First-principles data

Task: estimate the DFT (PBE) result for a neutral v_Te center (site 2 of 4) in a sheet of Bi2Sb2SeSTe4 (20 atoms per supercell) (remark: doubtful).
Answer: net spin moment of the cell 0.214 μB and largest spin moment on one atom 0.035 μB

Task: estimate the optB88-vdW result for a Mg_Sc center (4-fold site) in Sc2GaAlO6 in Cm (with 25% magnesium).
Answer: net spin moment of the cell 0.999 μB and largest spin moment on one atom 0.469 μB

Task: estimate the rev-vdW-DF2 result for a neutral Si vacancy (site 3 of 4) in SnSi4C5 in P3m1 (30-atom cell) (remark: doubtful: the moment doesn't fit the electron count, so bands are partly filled on this k-mesh).
Answer: net spin moment of the cell 1.503 μB and largest spin moment on one atom 0.280 μB

Q: What does mBJ give for a N_O center (4-fold site) in InAl3O6 in R3 (with 16.7% nitrogen)?
A: The net spin moment of the cell is 1 μB and the largest spin moment on one atom is 0.585 μB.

Task: estimate the DFT (PBEsol) result for a neutral v_Si center (site 4 of 5) in Sn3Ge4Si5 in P3m1 (36 atoms per supercell) (remark: doubtful).
Answer: net spin moment of the cell 0.094 μB

Q: What does DFT (PBE) give for a neutral v_Ti center (site 2 of 3) in Ba2SrTi3O9 in P4mm (30 atoms per supercell) (remark: doubtful: the moment doesn't fit the electron count, so bands are partly filled on this k-mesh)?
A: The net spin moment of the cell is 0.648 μB and the largest spin moment on one atom is 0.110 μB.

Task: estimate the DFT-LDA result for a Ti_Y center in sodium yttrium fluoride in R-3m (site fraction 1/4).
Answer: net spin moment of the cell 1 μB and largest spin moment on one atom 0.805 μB

Task: estimate the DFT (PBE) result for a neutral v_In center (site 1 of 2) in YIn2GaO6 in R3 (40 atoms per supercell).
Answer: net spin moment of the cell 3 μB and largest spin moment on one atom 0.458 μB